crystal, space group, system, method, result
Hf3N2O3, "Cmcm, no. 63", 8 GPa, AM05, calculated band gap Eg 3.35 eV
Sr2ZrNbO6, "P4/mmm, no. 123", -, DFT-PBEsol, electronic density of states near the Fermi level (within about 0.2 eV) 0.250 states/eV per atom
GeBiSbSe4, "I-4m2, no. 119", -, PET-OMat-S (machine-learned potential), atomic volume 27.4 Å^3/atom
ordered W0.5Mo0.5S1.5Se0.5, "P3m1, no. 156", 2 GPa, MACE-MPA-0+D3(BJ) (machine-learned potential), atomic volume 17.8 Å^3/atom
Sb2CO5, Imm2, at 4.5 GPa, PBE+D3(BJ), atomic volume 12.4 Å^3/atom
Nb2Mo2Se5Te3, Pm, -, r2SCAN+D3(BJ), atomic volume 23.2 Å^3/atom
CdPbSi2O7, "C2, no. 5", -, DFT (r2SCAN), directionally averaged hole effective mass (harmonic mean) 1.616 m_e
ZrPtSi, "F-43m, no. 216", (001) in-plane biaxial strain of -0.5%, DFT-PBE, lowest optical phonon frequency at Γ (imaginary shown as negative) 206.6 cm⁻¹